formula; case; method; result
gaseous GaMe2(AsH3); name: (arsine)dimethylgallium; ωB97M-V//ωB97X-D3(BJ); "Ga 4p AO contribution to the ionized MO (vertical ionization) 44 %; Ga 4s AO contribution to the ionized MO (vertical ionization) 20 %; C 2p AO contribution to the ionized MO (vertical ionization) 12 %; H 1s AO contribution to the ionized MO (vertical ionization) 10 %; hole-orbital weight outside the occupied free-atom shells (vertical ionization) 8 %; r_rms of the orbital vacated on vertical ionisation 2.0 Å"
gaseous GaMe(O2CH); name: (formato)(methyl)gallium; ωB97M-V//ωB97X-D3(BJ); "Ga 4p AO contribution to the ionized MO (vertical ionization) 34 %; Ga 4s AO contribution to the ionized MO (vertical ionization) 30 %; C 2p AO contribution to the ionized MO (vertical ionization) 17 %; O 2p AO contribution to the ionized MO (vertical ionization) 7 %; hole-orbital weight outside the occupied free-atom shells (vertical ionization) 6 %; r_rms of the orbital vacated on vertical ionisation 1.8 Å"
gaseous Ga(PH3); name: (phosphine)gallium; ωB97M-V//ωB97X-D3(BJ); "Ga 4p AO contribution to the ionized MO (vertical ionization) 79 %; H 1s AO contribution to the ionized MO (vertical ionization) 7 %; P 3p AO contribution to the ionized MO (vertical ionization) 4 %; hole-orbital weight outside the occupied free-atom shells (vertical ionization) 10 %; r_rms of the orbital vacated on vertical ionisation 2.1 Å"
gaseous GaMe(dmae); name: (2-dimethylaminoethoxo)(methyl)gallium; ωB97M-V//ωB97X-D3(BJ); "Ga 4p AO contribution to the ionized MO (vertical ionization) 35 %; Ga 4s AO contribution to the ionized MO (vertical ionization) 27 %; C 2p AO contribution to the ionized MO (vertical ionization) 13 %; O 2p AO contribution to the ionized MO (vertical ionization) 9 %; hole-orbital weight outside the occupied free-atom shells (vertical ionization) 7 %; r_rms of the orbital vacated on vertical ionisation 1.9 Å"